Calculated properties

Task: estimate the DFT (r2SCAN) result for FeNiV₆ (space group Pm3̄, #200).
Answer: shear modulus 108 GPa and elastic modulus 274 GPa

Q: What does r2SCAN+rVV10 give for Th2Cu2Sn (space group Cmmm)?
A: The shear modulus is 36 GPa and the elastic modulus is 95 GPa.

Q: What does DFT (r2SCAN) give for As₄GaNa₃Sr₃ (space group P6₃mc, #186)?
A: The shear modulus is 23 GPa and the elastic modulus is 58 GPa.

Q: What does r2SCAN+U give for Mn₂O₈V₃ (space group P6₃, #173)?
A: The shear modulus is 48 GPa and the elastic modulus is 129 GPa.

Q: What does DFT (r2SCAN) give for olivine lithium magnesium phosphate?
A: The shear modulus is 66 GPa and the elastic modulus is 161 GPa.

Task: estimate the DFT (r2SCAN) result for L12 CuNi₃.
Answer: shear modulus 88 GPa and elastic modulus 231 GPa

Q: What does DFT (r2SCAN) give for Sr2SnS4 (space group Ama2)?
A: The shear modulus is 17 GPa and the elastic modulus is 45 GPa.

Q: What does DFT (r2SCAN) give for C₃Hf₄O (space group Cmmm, #65)?
A: The shear modulus is 179 GPa and the elastic modulus is 430 GPa.

Q: What does DFT (r2SCAN) give for Ba₂NH (barium nitride hydride) (space group R3̄m, #166)?
A: The shear modulus is 21 GPa and the elastic modulus is 52 GPa.

Task: estimate the r2SCAN+rVV10 result for TiO(SO₄)·H₂O (space group P2₁2₁2₁, #19).
Answer: shear modulus 29 GPa and elastic modulus 71 GPa

Task: estimate the DFT (r2SCAN) result for MnB₄ (manganese tetraboride) (space group Im3̄m, #229).
Answer: shear modulus 139 GPa and elastic modulus 349 GPa

Task: estimate the DFT (r2SCAN) result for BaAs2 (space group Pc).
Answer: shear modulus 19 GPa and elastic modulus 46 GPa

Q: What does r2SCAN+U give for BFe₂O₄ warwickite (space group P2₁/c, #14)?
A: The shear modulus is 57 GPa and the elastic modulus is 153 GPa.

Q: What does r2SCAN+rVV10 give for MgCr2Se4 (space group Fd-3m)?
A: The shear modulus is 28 GPa and the elastic modulus is 76 GPa.

Task: estimate the DFT (r2SCAN) result for Sn₃Sr₂Zn (space group P6₃/mmc, #194).
Answer: shear modulus 28 GPa and elastic modulus 68 GPa

Task: estimate the r2SCAN+rVV10 result for CuF₆Nb (space group R3̄, #148).
Answer: shear modulus 15 GPa and elastic modulus 38 GPa

Q: What does DFT (r2SCAN) give for Ti2NbC (space group C2/m)?
A: The shear modulus is 55 GPa and the elastic modulus is 148 GPa.

Q: What does DFT (r2SCAN) give for B₆Cr₂Y (space group Immm, #71) (spin-restricted)?
A: The shear modulus is 187 GPa and the elastic modulus is 447 GPa.

Task: estimate the r2SCAN+U result for Co₂FeLi₃O₆ (space group C2/m, #12).
Answer: shear modulus 99 GPa and elastic modulus 246 GPa

Q: What does DFT-PBEsol give for BLa₂Rh₆ (space group Fm3̄m, #225)?
A: The shear modulus is 67 GPa and the elastic modulus is 178 GPa.

Task: estimate the r2SCAN+rVV10 result for CaPb₂Sb₂ (space group R3̄m, #166).
Answer: shear modulus 21 GPa and elastic modulus 53 GPa

Q: What does DFT (r2SCAN) give for CdGaPS (space group R3m)?
A: The shear modulus is 34 GPa and the elastic modulus is 89 GPa.

Task: estimate the DFT (r2SCAN) result for Al₃Mn₄Ti₂ (space group I4/mmm, #139).
Answer: shear modulus 53 GPa and elastic modulus 131 GPa

Q: What does DFT (r2SCAN) give for Ca3Ni7B2 (space group P63/mmc)?
A: The shear modulus is 59 GPa and the elastic modulus is 150 GPa.

Q: What does DFT (r2SCAN) give for SrRh12B6 (space group R-3m)?
A: The shear modulus is 86.6 GPa and the elastic modulus is 230 GPa.

Q: What does DFT (r2SCAN) give for Cu2GeTeS2 (space group Cc)?
A: The shear modulus is 33 GPa and the elastic modulus is 85 GPa.

Q: What does r2SCAN+U give for AlNiO₈W₂ (space group P1, #1)?
A: The shear modulus is 96 GPa and the elastic modulus is 249 GPa.

Q: What does DFT (r2SCAN) give for Co₂Sc₃ (space group R3̄, #148)?
A: The shear modulus is 20 GPa and the elastic modulus is 55 GPa.

Q: What does DFT (r2SCAN) give for AlMg₂Sm₃ (space group P3̄m1, #164)?
A: The shear modulus is 27 GPa and the elastic modulus is 69 GPa.

Q: What does DFT (r2SCAN) give for GaRhY (space group Pnma, #62)?
A: The shear modulus is 29 GPa and the elastic modulus is 81 GPa.

Task: estimate the r2SCAN+rVV10 result for In3AlAs4 (space group P-43m).
Answer: shear modulus 19 GPa and elastic modulus 45 GPa

Q: What does DFT (r2SCAN) give for RhZn (space group Pm-3m)?
A: The shear modulus is 84 GPa and the elastic modulus is 221 GPa.